Computed values

With DFT (r2SCAN), we obtain for Nb1 Rh1 Ta2 in Ama2 a G-modulus of 110 GPa, an E-modulus of 285 GPa, a negative ratio of transverse to axial strain of 0.29, a calculated density of 13.6 g/cc, a bulk modulus of 230 GPa and a universal anisotropy factor A_U of 0.63.
With DFT (r2SCAN), we obtain for Ag1 Pt8 in I4/mmm a G-modulus of 70.5 GPa, an E-modulus of 193 GPa, a negative ratio of transverse to axial strain of 0.37, a calculated density of 19.9 g/cc, a bulk modulus of 250 GPa and a universal anisotropy factor A_U of 0.34.
With DFT (r2SCAN), we obtain for PdAlCrO6 in P42nm a G-modulus of 116 GPa, an E-modulus of 301 GPa, a negative ratio of transverse to axial strain of 0.29, a calculated density of 5.44 g/cc, a bulk modulus of 238 GPa and a universal anisotropy factor A_U of 2.0.
With r²SCAN+U, we obtain for Cr1 Mo1 O6 Ta1 in C2/c a G-modulus of 89.5 GPa, an E-modulus of 237 GPa, a negative ratio of transverse to axial strain of 0.33, a calculated density of 7.15 g/cc, a bulk modulus of 226 GPa and a universal anisotropy factor A_U of 0.47.
With DFT (r2SCAN), we obtain for Cu1 Ga1 Ge2 Y2 in Pmm2 a G-modulus of 64.7 GPa, an E-modulus of 157 GPa, a negative ratio of transverse to axial strain of 0.22, a calculated density of 6.33 g/cc, a bulk modulus of 89.8 GPa and a universal anisotropy factor A_U of 0.14.
With DFT (r2SCAN), we obtain for double perovskite Ca2InSbO6 a G-modulus of 79.6 GPa, an E-modulus of 204 GPa, a negative ratio of transverse to axial strain of 0.28, a calculated density of 5.49 g/cc, a bulk modulus of 157 GPa and a universal anisotropy factor A_U of 0.07.
With DFT (r2SCAN), we obtain for EuAg in Pnma a G-modulus of 15.4 GPa, an E-modulus of 40.4 GPa, a negative ratio of transverse to axial strain of 0.31, a calculated density of 7.48 g/cc, a bulk modulus of 35.6 GPa and a universal anisotropy factor A_U of 0.46.
With DFT (r2SCAN), we obtain for Al1 Fe2 Zr2 in Immm a G-modulus of 55.2 GPa, an E-modulus of 143 GPa, a negative ratio of transverse to axial strain of 0.30, a calculated density of 6.34 g/cc, a bulk modulus of 117 GPa and a universal anisotropy factor A_U of 0.46.
Calculations on Ni6Zn2C in P4/mmm with DFT (r2SCAN) yield a G-modulus of 88.0 GPa, an E-modulus of 230 GPa, a negative ratio of transverse to axial strain of 0.31, a calculated density of 8.61 g/cc, a bulk modulus of 200 GPa and a universal anisotropy factor A_U of 0.50.
Calculations on In3 Pd4 Y1 in P4/mmm with DFT (r2SCAN) yield a G-modulus of 37.0 GPa, an E-modulus of 101 GPa, a negative ratio of transverse to axial strain of 0.36, a calculated density of 9.70 g/cc, a bulk modulus of 121 GPa and a universal anisotropy factor A_U of 0.82.
With DFT (r2SCAN), we obtain for Al2 S3 in R-3c a G-modulus of 59.7 GPa, an E-modulus of 151 GPa, a negative ratio of transverse to axial strain of 0.26, a calculated density of 2.89 g/cc, a bulk modulus of 106 GPa and a universal anisotropy factor A_U of 0.06. When it is measured, the density is 2.36 g/cm³ (γ).
With DFT (r2SCAN), we obtain for Y2 Zn2 Zr3 in R3m a G-modulus of 39.5 GPa, an E-modulus of 101 GPa, a negative ratio of transverse to axial strain of 0.28, a calculated density of 6.04 g/cc, a bulk modulus of 76.3 GPa and a universal anisotropy factor A_U of 0.50.
Calculations on Au1 Cu1 Pd1 Sc1 in I-4m2 with DFT (r2SCAN) yield a G-modulus of 53.8 GPa, an E-modulus of 144 GPa, a negative ratio of transverse to axial strain of 0.34, a calculated density of 10.9 g/cc, a bulk modulus of 145 GPa and a universal anisotropy factor A_U of 1.3.
With DFT (r2SCAN), we obtain for Ga2 Zr1 in Imma a G-modulus of 76.3 GPa, an E-modulus of 189 GPa, a negative ratio of transverse to axial strain of 0.24, a calculated density of 7.33 g/cc, a bulk modulus of 119 GPa and a universal anisotropy factor A_U of 0.21.
Calculations on BaLa2TiO5 in Immm with r²SCAN+U yield a G-modulus of 53.5 GPa, an E-modulus of 141 GPa, a negative ratio of transverse to axial strain of 0.32, a calculated density of 6.40 g/cc, a bulk modulus of 126 GPa and a universal anisotropy factor A_U of 0.50.
With DFT (r2SCAN), we obtain for Ga3 Mg2 Pt1 in P63/mmc a G-modulus of 43.6 GPa, an E-modulus of 114 GPa, a negative ratio of transverse to axial strain of 0.31, a calculated density of 7.53 g/cc, a bulk modulus of 100 GPa and a universal anisotropy factor A_U of 0.24.
Calculations on B7 Cr1 Y3 in Cmcm with DFT (r2SCAN) yield a G-modulus of 151 GPa, an E-modulus of 348 GPa, a negative ratio of transverse to axial strain of 0.15, a calculated density of 5.12 g/cc, a bulk modulus of 165 GPa and a universal anisotropy factor A_U of 0.06.
Calculations on Al2 Ge1 Sn1 Sr3 in Imm2 with DFT (r2SCAN) yield a G-modulus of 30.3 GPa, an E-modulus of 73.1 GPa, a negative ratio of transverse to axial strain of 0.21, a calculated density of 4.00 g/cc, a bulk modulus of 41.0 GPa and a universal anisotropy factor A_U of 0.17.
Calculations on In2 Pt1 Y6 in P-62m with DFT (r2SCAN) yield a G-modulus of 27.6 GPa, an E-modulus of 71.8 GPa, a negative ratio of transverse to axial strain of 0.30, a calculated density of 6.25 g/cc, a bulk modulus of 59.7 GPa and a universal anisotropy factor A_U of 0.55.
With r²SCAN+U, we obtain for Fe7 Mn1 O32 P8 in Pm a G-modulus of 51.9 GPa, an E-modulus of 121 GPa, a negative ratio of transverse to axial strain of 0.16, a calculated density of 3.64 g/cc, a bulk modulus of 59.5 GPa and a universal anisotropy factor A_U of 0.35.
Calculations on Ti3Nb2Sn in Cmmm with DFT (r2SCAN) yield a G-modulus of 56.2 GPa, an E-modulus of 148 GPa, a negative ratio of transverse to axial strain of 0.32, a calculated density of 6.96 g/cc, a bulk modulus of 135 GPa and a universal anisotropy factor A_U of 0.47.
With DFT (r2SCAN), we obtain for Ag1 Ge1 O6 Te1 in C2/c a G-modulus of 49.4 GPa, an E-modulus of 130 GPa, a negative ratio of transverse to axial strain of 0.31, a calculated density of 6.23 g/cc, a bulk modulus of 100 GPa and a universal anisotropy factor A_U of 1.7.
Calculations on PdRhSe4 in P2/m with r²SCAN+rVV10 yield a G-modulus of 27.4 GPa, an E-modulus of 72.5 GPa, a negative ratio of transverse to axial strain of 0.32, a calculated density of 7.39 g/cc, a bulk modulus of 61.9 GPa and a universal anisotropy factor A_U of 2.0.
With DFT (r2SCAN), we obtain for Al1 Sc3 Zn2 in Cmmm a G-modulus of 44.0 GPa, an E-modulus of 112 GPa, a negative ratio of transverse to axial strain of 0.27, a calculated density of 4.32 g/cc, a bulk modulus of 81.4 GPa and a universal anisotropy factor A_U of 4.0.
Calculations on Ac1 Fr1 S2 in R-3m with r²SCAN+rVV10 yield a G-modulus of 20.3 GPa, an E-modulus of 51.7 GPa, a negative ratio of transverse to axial strain of 0.28, a calculated density of 6.02 g/cc, a bulk modulus of 38.5 GPa and a universal anisotropy factor A_U of 0.68.
Calculations on Mo4 Nb1 Ti1 in Cmmm with DFT (r2SCAN) yield a G-modulus of 99.8 GPa, an E-modulus of 261 GPa, a negative ratio of transverse to axial strain of 0.30, a calculated density of 9.07 g/cc, a bulk modulus of 222 GPa and a universal anisotropy factor A_U of 0.29.
Calculations on Er4 In1 Rh1 in F-43m with DFT (r2SCAN) yield a G-modulus of 35.7 GPa, an E-modulus of 91.5 GPa, a negative ratio of transverse to axial strain of 0.28, a calculated density of 9.68 g/cc, a bulk modulus of 69.7 GPa and a universal anisotropy factor A_U of 0.00.
With DFT (r2SCAN), we obtain for Ba2 Ge3 Ni1 in Fmmm a G-modulus of 33.8 GPa, an E-modulus of 83.6 GPa, a negative ratio of transverse to axial strain of 0.24, a calculated density of 5.81 g/cc, a bulk modulus of 52.6 GPa and a universal anisotropy factor A_U of 0.17.
Calculations on Ti5TaIr2 in P-4m2 with DFT (r2SCAN) yield a G-modulus of 55.0 GPa, an E-modulus of 150 GPa, a negative ratio of transverse to axial strain of 0.37, a calculated density of 10.5 g/cc, a bulk modulus of 190 GPa and a universal anisotropy factor A_U of 0.65.
Calculations on Mg2 Nb1 O6 V1 in R3 with r²SCAN+U yield a G-modulus of 78.4 GPa, an E-modulus of 206 GPa, a negative ratio of transverse to axial strain of 0.31, a calculated density of 4.53 g/cc, a bulk modulus of 184 GPa and a universal anisotropy factor A_U of 0.34.
Calculations on Ga1 Hf2 Zn2 in Cmmm with DFT (r2SCAN) yield a G-modulus of 71.2 GPa, an E-modulus of 179 GPa, a negative ratio of transverse to axial strain of 0.26, a calculated density of 10.9 g/cc, a bulk modulus of 123 GPa and a universal anisotropy factor A_U of 0.28.
Calculations on Ag1 F6 Sn1 in P-1 with DFT (r2SCAN) yield a G-modulus of 13.9 GPa, an E-modulus of 34.8 GPa, a negative ratio of transverse to axial strain of 0.25, a calculated density of 4.86 g/cc, a bulk modulus of 20.0 GPa and a universal anisotropy factor A_U of 6.3.